First-principles data

Formula & Space group & Theory & Remark & Mixing energy relative to GaAlP$_{2}$ and GaAlSb$_{2}$ in the Cm structure [meV per atom] \\
\hline
GaAlSbP & Cm, monoclinic & PBE & doubtful: it includes the strain energy of another functional's geometry & 59.18 \\